Formula & Symmetry & Case & Functional & Remark & Result \\
\hline
Sc$_{5}$SbTe$_{4}$(001) surface & I4/m, No. 87 & 8.7 Å thick & HSE06 & - & D(E) averaged from about 0.2 eV below to about 0.2 eV above E$_{F}$ 0.505 states/eV per atom \\
GaInBSb$_{3}$(100) surface & Imm2, No. 44 & 6.2 Å thick & PBEsol & - & D(E) averaged from about 0.2 eV below to about 0.2 eV above E$_{F}$ 0.185 states/eV per atom \\
rhombohedral NiLaO$_{3}$ & - & - & AM05 & - & D(E) averaged from about 0.2 eV below to about 0.2 eV above E$_{F}$ 0.465 states/eV per atom \\
Ti$_{2}$ZrTe$_{4}$ & C2/m, No. 12 & - & r²SCAN & - & D(E) averaged from about 0.2 eV below to about 0.2 eV above E$_{F}$ 0.714 states/eV per atom \\
cementite-type Cr$_{3}$C(010) surface & - & 9.9 Å thick & PBEsol & - & D(E) averaged from about 0.2 eV below to about 0.2 eV above E$_{F}$ 1.003 states/eV per atom \\
Nb$_{2}$HfCN$_{2}$(110) surface & I4mm, No. 107 & 4.4 Å thick & rev-vdW-DF2 & - & D(E) averaged from about 0.2 eV below to about 0.2 eV above E$_{F}$ 0.500 states/eV per atom \\
Sn2S2SeTe & Pm & - & PBEsol+D3(BJ) & - & D(E) averaged from about 0.2 eV below to about 0.2 eV above E$_{F}$ 0.130 states/eV per atom \\
SnAu$_{2}$(101) surface & I4/mmm, No. 139 & 13.6 Å thick & PBEsol & - & D(E) averaged from about 0.2 eV below to about 0.2 eV above E$_{F}$ 0.325 states/eV per atom \\
AlGa$_{5}$Mn$_{6}$(010) surface & Cmmm, No. 65 & 11.4 Å thick & r²SCAN & - & D(E) averaged from about 0.2 eV below to about 0.2 eV above E$_{F}$ 0.442 states/eV per atom; spin polarization near the Fermi level -37.28 %; highest spin magnetic moment among all atomic sites 3.908 μB \\
W$_{5}$NbTa$_{2}$ & I4/mmm, No. 139 & - & r²SCAN & - & D(E) averaged from about 0.2 eV below to about 0.2 eV above E$_{F}$ 0.431 states/eV per atom \\
Au3Ag8 & C2/m & (100) surface, 13.1 Å film & r²SCAN & - & D(E) averaged from about 0.2 eV below to about 0.2 eV above E$_{F}$ 0.272 states/eV per atom \\
In$_{3}$Zn$_{2}$(100) surface & P4/mbm, No. 127 & 14.4 Å thick & r²SCAN & - & D(E) averaged from about 0.2 eV below to about 0.2 eV above E$_{F}$ 0.337 states/eV per atom \\
PdIr$_{2}$Cr(11$\bar{2}$0) surface & R$\bar{3}$m, No. 166 & 4.0 Å thick & r²SCAN & - & D(E) averaged from about 0.2 eV below to about 0.2 eV above E$_{F}$ 0.976 states/eV per atom \\
In$_{2}$Ni$_{2}$Ca & C2/m, No. 12 & - & PBEsol & - & D(E) averaged from about 0.2 eV below to about 0.2 eV above E$_{F}$ 0.632 states/eV per atom; VRH shear modulus G 26.70 GPa; Young's modulus E in the Hill approximation 71.40 GPa; ν$_{H}$ 0.337; longitudinal sound velocity v$_{l}$ (polycrystalline) 4.068 km/s; transverse sound velocity v$_{t}$ of the polycrystalline aggregate 2.017 km/s \\
TaHfB$_{4}$(11$\bar{2}$0) surface & P6/mmm, No. 191 & 9.3 Å thick & rMS-RPBEl & - & D(E) averaged from about 0.2 eV below to about 0.2 eV above E$_{F}$ 0.151 states/eV per atom \\
Fe5Sn & C2/m & (110) surface, 14.2 Å film & PBEsol & - & D(E) averaged from about 0.2 eV below to about 0.2 eV above E$_{F}$ 0.875 states/eV per atom; spin polarization near the Fermi level -29.91 %; highest spin magnetic moment among all atomic sites 2.588 μB \\
Cr$_{2}$B & I4/mcm, No. 140 & - & r²SCAN & - & D(E) averaged from about 0.2 eV below to about 0.2 eV above E$_{F}$ 0.746 states/eV per atom \\
Ti$_{2}$Zr$_{2}$N$_{3}$(001) surface & C2/m, No. 12 & 15.3 Å thick & r²SCAN+SOC & - & D(E) averaged from about 0.2 eV below to about 0.2 eV above E$_{F}$ 0.541 states/eV per atom \\
MnGaB & Cmmm & - & HSE06 & - & D(E) averaged from about 0.2 eV below to about 0.2 eV above E$_{F}$ 0.092 states/eV per atom \\
Sn$_{2}$Pd$_{8}$Pt(001) surface & Immm, No. 71 & 17.8 Å thick & r²SCAN-L & - & D(E) averaged from about 0.2 eV below to about 0.2 eV above E$_{F}$ 0.587 states/eV per atom \\
RuPt3 & P4/mmm & (110) surface, 9.7 Å film & HSE06 & doubtful & D(E) averaged from about 0.2 eV below to about 0.2 eV above E$_{F}$ 0.774 states/eV per atom \\
AuPt(100) surface & Cmmm, No. 65 & 5.6 Å thick & HSEsol & doubtful & D(E) averaged from about 0.2 eV below to about 0.2 eV above E$_{F}$ 0.315 states/eV per atom \\
Al$_{3}$CuCo(11$\bar{2}$0) surface & R3m, No. 160 & 5.5 Å thick & HSE06 & - & D(E) averaged from about 0.2 eV below to about 0.2 eV above E$_{F}$ 0.266 states/eV per atom; spin polarization near the Fermi level 5.20 %; highest spin magnetic moment among all atomic sites 1.947 μB \\
SnCuAuAg(001) surface & P2$_{1}$/m, No. 11 & 10.4 Å thick & r²SCAN+SOC & - & D(E) averaged from about 0.2 eV below to about 0.2 eV above E$_{F}$ 0.303 states/eV per atom \\